DFT results

Crystal & Symmetry & System & Functional & Result \\
\hline
Ru3NiAl6 & Amm2 & - & HISS & calculated energy band gap 0.00 eV \\
LiNaBi$_2$Se$_4$ & No. 10 & - & PBEsol & mean atomic volume 25.0 Å3/atom \\
SnCd$_2$S$_2$Se & No. 107 & - & r2SCAN & mean atomic volume 22.6 Å3/atom \\
Cd$_3$GeS$_3$Te & No. 38 & - & r2SCAN & crystallographic density D$_x$ 4.989 g/cc; mean nearest-neighbour distance 2.586 Å; cell parameter a 4.164 Å; lattice constant b 9.436 Å; unit-cell edge length c 10.74 Å; avg. NN distance at the Ge site (6 neighbors) 2.969 Å \\
Al$_5$N$_2$PAs$_2$ & No. 160 & R3m-type order, 30% pairs of dissimilar atoms & MACE-MPA-0 (machine-learned potential) & mean atomic volume 17.1 Å3/atom \\
Ba$_2$Sr$_2$Sb$_2$O & No. 139 & - & N12 & mean atomic volume 32.2 Å3/atom \\
Mn$_2$B & No. 70 & +3.6% [001]/[100] shear strain & r2SCAN & density of states N(E) averaged over approximately E$_F$ ± 0.4 eV 0.930 states/eV per atom; E(ε) − E(0) 6.206 meV atom⁻¹; shearing stress 6.452 GPa \\
Hf2Ti3CN4 & I4mm & -3% biaxial strain in the (110) plane & r2SCAN & density of states N(E) averaged over approximately E$_F$ ± 0.2 eV 0.334 states/eV per atom; E(ε) − E(0) 42.08 meV atom⁻¹; average in-plane stress (tensile positive) -22.67 GPa \\
MnPb3O8 & R-3m & - & HSE06 & net magnetization 0.25 Bohr magnetons per atom \\
CoPt$_7$ & No. 225 & - & SevenNet-0 (machine-learned potential) & G$_{VRH}$ 49.31 GPa; E$_{VRH}$ 138.3 GPa; elastic stiffness coefficient c$_{11}$ 269.7 GPa; elastic stiffness coefficient c$_{12}$ 218.5 GPa; elastic stiffness coefficient c$_{44}$ 76.32 GPa; isotropic Poisson ratio (VRH) 0.402 \\
C3H20N4O10 & Fmm2 & - & HSE06+D3(BJ) & formation enthalpy -0.93 eV atom⁻¹ \\
VMnIr$_2$ & No. 123 & - & MACE-MPA-0 (machine-learned potential) & formation enthalpy -0.45 eV atom⁻¹ \\